DFT results

| Compound | Space group | Case | Functional | Remark | Result |
|---|---|---|---|---|---|
| amorphous oxide with a metal composition of In:Ga:Zn = 1:3:6 | - | O atom (neighbours Ga at 1.85 Å (which has 3 O), Zn at 1.99 Å (4 O), In at 2.17 Å (5 O); 2.41 Å from the defect) at an O vacancy (charge 0; the missing O was bonded to 1 In, 2 Ga and 1 Zn; nearest metals Ga at 1.7 Å, Ga at 1.7 Å, Zn at 1.8 Å, In at 2.7 Å and Ga at 3.2 Å) | LAK on r2SCAN geometries | such values missed their lab check; a learned potential made the glass | ¹⁷O NMR quadrupolar coupling parameter C_Q 4.30 MHz; EFG asymmetry parameter η 0.77 |
| Mo(110), with half a layer of O in threefold hollows (2×1) | - | etch step *Mo + *OH + HCl(g) → *Mo-Cl + H2O(g) (HCl turning OH into H2O; once the site has reacted with 1 HCl), 1.12 nm² cell | rev-vdW-DF2//r2SCAN+rVV10 | not checked against measurements; a better way to the gas may need less | overall activation energy with desorption included, taken as the largest climb from any state to a later one 0.70 eV |
| amorphous InGaZnO4 cooled from the melt at 3 K/ps | - | O atom (bonded to 4 In and 1 Zn; 2.68 Å from the defect) at an O vacancy holding one H (charge -1; as H on metal; the missing O was bonded to 2 In and 1 Ga; nearest metals Ga at 1.7 Å, In at 1.8 Å, In at 2.2 Å, Ga at 3.3 Å and Zn at 3.5 Å) | LAK on r2SCAN geometries | such values missed their lab check; a learned potential made the glass; it may ionize in a larger cell; metals trap two of the electrons, and in HSE06 such forms are almost never as stable as charge +1 | ¹⁷O NMR quadrupolar coupling parameter C_Q -2.21 MHz |
| methylated a-SiO2 (SiOCH model) with 2.8 Si-CH3 and 1.4 OH per nm² | - | reaction O-H* + RuCpEt(CO)2 → O-Ru(C5H5)(CO)2* + C2H6 (RuCpEt(CO)2 = dicarbonyl(cyclopentadienyl)(ethyl)ruthenium) at a full inhibitor layer of bis(dimethylamino)dimethylsilane (bound by SiMe2(NMe2)2 + H* → SiC4H12N* + C2H7N; 0.7 per nm²), 1.45 nm² cell | HSE06-D3(BJ)//r2SCAN+rVV10 | not checked against measurements; an unconfirmed saddle; one patch of a glass that a learned potential made; the slab may have a lower form | apparent activation energy relative to the separated reactants 1.64 eV; activation barrier from the adsorbed state 2.36 eV; inhibitor-induced shift in transition-state energy (inhibited minus uninhibited surface, each at its best site) 0.84 eV |
| HI bound to hydroxylated monoclinic HfO2(-111), areal OH densities: terminal 2.3/nm², bridging 2.3/nm² | - | coverage 0.76 per nm², intact | r2SCAN+rVV10 | at best metastable, as a reacted form is lower in r2SCAN+rVV10 | surface deformation energy 0.06 eV; adsorbate distortion energy 0.00 eV; E_int between the deformed adsorbate and surface -0.62 eV; dispersion component of the adsorption energy from the nonlocal correlation functional -0.22 eV; ΔZPVE upon adsorption 0.05 eV; highest harmonic wavenumber of the adsorbate 2224 cm^-1 |
| Cu (111), bare | - | reaction CoCp2 → C10H9Co* + H* (by C-H scission; CoCp2 = bis(cyclopentadienyl)cobalt) at a full inhibitor layer of aniline (bound by aniline → C6H6N* + ½ H2; 5.4 per nm²), less one molecule per cell,, 1.48 nm² cell | optB88-vdW//r2SCAN+rVV10 | not checked against measurements | ΔE, separated reactants → adsorbed products 2.24 eV |
| Ni substituting for Co at the Σ11 (113)[1-10] symmetric tilt grain boundary in fluorite CoSi2 | - | 1.07 solute atoms per nm² | r2SCAN + Landauer transport | this method missed its lab check on pure metals' clean boundaries; the solute hardly binds there; the solute's site lies off the boundary plane; may not be converged | additional specific resistance due to the solute 0.080 fΩ m²; specific resistance 2.07 fΩ m²; average electron reflection coefficient 62.4 %; Landauer conductance per unit area 0.3018 ×10¹⁵ S/m² |
| reaction of HF2⁻(aq) with the low-k SiOCH model cluster Si(CH3)3-OH that cleaves the Si–O bond | - | 3 further explicit waters, etchant at 1 mol/L, direct path with no adduct | r2SCAN-D4/SMD//B3LYP-D4 | this method missed its lab check | free energy of the pre-reaction complex with respect to the isolated reactants at 25 °C 15.4 kJ/mol; Gibbs free energy of the transition state (Si–F formation, Si–O cleavage and H transfer) relative to the separated reactants at 25 °C 78.5 kJ/mol; Gibbs free energy change from the separated reactants to the product complex at 25 °C 16.6 kJ/mol |
| polar orthorhombic (Pca21) ZrO2 with Mg on 6.25% of the cation sites and compensating vacancies on 3.12% of the O sites | - | (001) film at +2% biaxial strain, one quasi-random Zr30Mg2O62 cell | GGA-PBEsol | not checked against measurements; linear only in small fields | average clamped static dielectric constant 30.1; static dielectric constant normal to the film at fixed strain 35.6; εaa(0) at fixed strain, a being the long axis 22.8; static relative permittivity εr along the b axis at constant strain 32.0; static relative permittivity εr along the polar c-axis at constant strain 35.6 |
| [AsO(OH)3] dissolved in water | - | tetrahedral, singlet | ωB97M-V/SMD//B3LYP-D4 with no outer waters | - | IAO charge on As 2.20 e; mean q_IAO per OH ligand -0.39 e; partial charge of the oxo oxygen in the intrinsic atomic orbital basis -1.03 e; max q_IAO(H) 0.436 e |
| the gas-phase dissociative ionization e⁻ + TeH(SiH3) → TeH + SiH3⁺ + 2 e⁻ | - | - | CCSD(T)//ωB97X-D3(BJ) | not checked against measurements | thermochemical onset at 0 K 10.68 eV |
| Ru (0001), bare | - | reaction HfCpCl3 → C5H4Cl3Hf* + H* (by C-H scission; HfCpCl3 = trichloro(cyclopentadienyl)hafnium) at a full inhibitor layer of bis(dimethylamino)dimethylsilane (bound by SiMe2(NMe2)2 → SiC6H17N2* + ½ H2; 1.9 per nm²), 1.57 nm² cell, gas at 10 Pa | transition-state theory on rev-vdW-DF2//r2SCAN+rVV10 | not checked against measurements; the inhibitors move aside, over an unknown barrier; with estimated vibrations | Arrhenius activation energy referenced to the adsorbed state at 250 °C 1.17 eV; log10 of the forward rate constant from the adsorbed state (s⁻¹) at 250 °C 0.8; log10 of the back-reaction rate constant in s⁻¹ at 250 °C -0.7; log10 of the reactive uptake coefficient at 250 °C -13.1 |
| bare (0001)-oriented cobalt surface | - | C atom (in C4H4S; bonded to H and 2 C, and to Co of the surface; C-C 1.41 to 1.45 Å, C-surface Co 2.06 Å) of reacted thiophene (rearranged), coverage 1.19 per nm² | PBEsol ΔSCF on r2SCAN+rVV10 geometries | not checked against measurements; other products may be lower | core-level C 1s binding-energy shift (relative to C bonded to H and 2 C in gaseous thiophene, after adding the adsorbate-free surface's work function) -1.20 eV |
| Pt(CH2CHCH2)(CH2CCH2)* dissociation into Pt(CH2CHCH2)* and CH2CCH2* on Pt(111) | - | - | r2SCAN+rVV10//rev-vdW-DF2 | the same calculation in rev-vdW-DF2 missed its lab check; the saddle has no imaginary mode on a rigid slab | forward barrier Ea,fwd, referenced to the adsorbed reactant 0.27 eV |
| aqueous half-reaction [VO2Cl(H2O)3] + H⁺ + e⁻ ⇌ [VOCl(OH)(H2O)2] + H2O | - | - | LC-ωPBE-D3(BJ)/SMD//B3LYP-D4 with no outer waters | the same calculation in ωB97M-V/SMD missed its lab check; the method's mean absolute error on like measurements is 0.44 V | standard redox potential (vs. SHE) 1.21 V |
| Si(100)-(2×1), with one H on each dimer atom, carrying the product of Mo(CO)6 → Mo(CO)5* + CO | - | reaction Mo(CO)5* + H2 → Mo(CO)4(H2)* + CO, 1.18 nm² cell, gas at 10 Pa | transition-state theory on optB88-vdW//r2SCAN+rVV10 | not checked against measurements | lg(k_des/s⁻¹) for gaseous product desorption, T = 250 °C 13.0 |
| Si + Ir system (two neutral atoms in free space) | - | lowest electronic state found, positive if the Ir end is positive | scalar-relativistic r2SCAN | - | dipole moment μ at an interatomic distance of 0.25 Å -2.48 D; dipole moment μ at an interatomic distance of 0.3 Å -4.00 D; dipole moment μ at an interatomic distance of 0.35 Å -3.68 D; dipole moment μ at an interatomic distance of 0.4 Å -2.03 D; dipole moment μ at an interatomic distance of 0.45 Å -1.27 D; dipole moment μ at an interatomic distance of 0.5 Å -0.86 D |
| reaction Si(OH)2F-OSi(OH)3 + HF + CH3COOH (aq, Si-O cleavage, SiO2 cluster model) | - | 3 further explicit waters, etchant at 1 mol/L, its parts already together, associative path | LC-ωPBE-D3(BJ)/SMD//B3LYP-D4 | this method missed its lab check | ΔG‡ at 25 °C (maximum rise in G from the reactants or any prior minimum) 41.4 kJ/mol; log10 of the per-bond transition state theory rate in s⁻¹ at 25 °C with 1 M preformed etchant complex 5.5 |
| gaseous SnMe2(OMe)2 | - | - | PBE0-D3(BJ) | - | distance from the central Sn to the ligand C atom 2.125 angstrom; distance from the central Sn to the ligand O atom 1.974 angstrom; IAO net atomic charge on the central tin atom 1.54 e; Bader partial charge on the Sn centre 2.00 e |
| fluorinated wurtzite ZnO (10-10) surface with an F coverage of 11.9 nm⁻² | - | reaction Zn(NMe3)2* + 2 F* → Zn vacancy + ZnF2(NMe3)2(g) at a top Zn atom (originally bonded to 4 F and 1 O), 1.34 nm² cell | RPBE//r2SCAN+rVV10 | not checked against measurements; a state may be metastable; the surface is metastable, as it has a lower form | etch product desorption energy 0.09 eV |
| gaseous Hf(OMe)4(OH2) | - | name: aquatetramethoxohafnium | r2SCAN-D4//ωB97X-D3(BJ) | not checked against measurements; more diffuse functions might bind the anion more; the ion is at best metastable | EA_ad 0.00 eV; negative-ion vertical detachment energy 0.19 eV |
| β-gallium sesquioxide | - | interstitial chlorine (Cl_i), with the pure elements as reservoirs | rev-vdW-DF2 with HSE06 band edges | a lower state may be missing; not checked against measurements | E_form (EF at midgap) 3.63 eV; energetically most favorable charge state, Fermi level halfway between VBM and CBM 1 e |
| gas-phase dissociative ionization e⁻ + SiH2(NMe2) → SiH2 + NMe2⁺ + 2 e⁻ | - | - | r2SCAN-D4//ωB97X-D3(BJ) | not checked against measurements; a ground state's spin is unsure; the ion is taken intact, though it has a lower isomer | thermochemical onset at 0 K 11.71 eV |
| SiH2I2 adsorbate on a clean TiSi2(001) substrate (C54 phase) | - | coverage 0.64 per nm², intact | optB88-vdW | not checked against measurements; the thin slab distorts; the surface is metastable, as it has a lower form; at best metastable, as a reacted form is lower in r2SCAN+rVV10 | adsorption energy, defined as E(adsorbate/surface) − E(surface) − E(free adsorbate) -1.44 eV |
| P42/nmc tetragonal HfO2, Al on 12.5% of cation sites, compensating O vacancies on 3.12% of O sites | - | stress-free, one quasi-random Hf28Al4O62 cell | GGA-PBEsol | the same calculation in r2SCAN+rVV10 missed its lab check; the tetragonal cell is distorted, and is tetragonal only on average | average clamped static dielectric constant 32.3; minimum principal value of the static relative permittivity tensor at fixed strain 19.9; ε2^S (static, ε1^S ≤ ε2^S ≤ ε3^S, principal values) 28.8; largest principal static εr at constant strain 48.3 |
| hexagonal scandium (Sc) | P63/mmc | (0001) intrinsic stacking fault with ...ABABCACA... stacking | PBEsol on r2SCAN geometries | not checked against measurements | fault energy per unit area 168 mJ/m² |
| gas-phase reaction InMe2(NEtMe) → InHMe2 + MeN=CHMe | - | - | ωB97M(2)//PBE0-D3(BJ) | not checked against measurements | ΔH_rxn at 298 K 95.6 kJ/mol |
| Ti(CH3CH(CH3)OH)(CH3CH(CH3)O)2(NH) adsorbed on N/Ti-terminated TiN(100) | - | - | RPBE//rev-vdW-DF2 | the same calculation in rev-vdW-DF2 missed its lab check | formation energy referenced to solid Ti and gas-phase CH4, H2O, NH3 and H2 5.32 eV |
| the 180° domain wall on (31-40) in wurtzite SiC | - | an IDB* with a kink every 3½ cells, whose step moves those kinks, at -4% biaxial strain across the polar axis | r2SCAN+rVV10 | - | average length of the bonds formed by Si within a ferroelectric domain 1.840 angstrom; mean bond length of Si at the wall 1.827 angstrom; d_mean(Si) at the domain-wall-motion transition state 1.824 angstrom |
| electron-impact ion-pair formation from gas-phase CrS2 giving CrS⁺ and S⁻ | - | - | PBE0-D3(BJ)//ωB97X-D3(BJ) | not checked against measurements | thermochemical onset at 0 K 8.85 eV |
| polar orthorhombic (Pca21) ZrO2 with La on 3.12% of the cation sites and F on 1.56% of the anion sites | - | stress-free, one quasi-random Zr31LaO63F cell | DFT-LDA | not checked against measurements | mean optical dielectric constant 5.45 |
| HCN on the γ-TiAl(110) surface terminated by Al | - | - | optB88-vdW//rev-vdW-DF2 | the same calculation in rev-vdW-DF2 missed its lab check | energy of adsorption (negative = exothermic) -2.53 eV; energy of formation from CH4(g), NH3(g) and H2(g) 0.57 eV |